Calculated properties

According to RPBE, Hf3TaWC5 (Imm2) (remark: doubtful: it includes the strain energy of another functional's geometry) has an E_f of -0.70 eV atom⁻¹. At the DFT-PBE level, TiTaW2 (Cmm2, #35) shows an E_f of 0.01 eV atom⁻¹. At the DFT (LDA) level, ordered Ge1.5Sn0.5SiN4 (Pm, #6) shows an E_f of -0.66 eV atom⁻¹. At the DFT-PBEsol level, CuSeO4 (Cmcm, #63) shows an E_f of -0.61 eV atom⁻¹. In the lab, CuSeO4 (phase not stated) shows a formation enthalpy of -114.36 kcal/mol (298 K). According to DFT-PBE, GaAl5 (C2/m, #12) (remark: doubtful: it includes the strain energy of another functional's geometry) has an E_f of 0.02 eV atom⁻¹. According to DFT-PBE, GaIn3As4 (R3m) has an E_f of -0.25 eV atom⁻¹. At the DFT-PBE level, chalcopyrite-type ZnSiP2 shows an E_f of -0.34 eV atom⁻¹. In the lab, it shows a formation enthalpy of -123.9 kJ/mol, or -0.321 eV/atom. According to MACE-MPA-0 (machine-learned potential), a free-standing 2D crystal of CrSBr (Pmmn, #59) (1-layer slab) (remark: doubtful: it includes the strain energy of another functional's geometry) has an E_f of -0.83 eV atom⁻¹. At the DFT-PBEsol level, ordered Ga0.2Al0.8N (R3m, #160) shows an E_f of -1.32 eV atom⁻¹. According to rev-vdW-DF2, ordered HfSnS2.5Se1.5 (Pm, #6) has an E_f of -0.96 eV atom⁻¹. At the PBE+D3 level, Cs2RbI3 (I4/mmm) (remark: doubtful: it includes the strain energy of another functional's geometry) shows an E_f of -1.83 eV atom⁻¹. According to DFT-PBEsol, ordered ScAl0.5Ga0.5O3 (R3, #146) has an E_f of -3.02 eV atom⁻¹. At the DFT-PBE level, In3AlGaAs5 (Cm) (remark: doubtful: it includes the strain energy of another functional's geometry) shows an E_f of -0.28 eV atom⁻¹. At the rVV10 level, ScSnGeSbSe5 (P3m1, #156) shows an E_f of -0.68 eV atom⁻¹. According to DFT-PBEsol, Pa4S7O (P-43m, #215) has an E_f of -1.78 eV atom⁻¹. At the PET-OMAD-S (machine-learned potential) level, ZrTa4C5 (Immm, #71) shows an E_f of -0.77 eV atom⁻¹.